Calculated properties

HSE03 predicts that Ga2ScAlO6 in R-3, no. 148 has a calculated minimum direct band gap of 5.329 eV.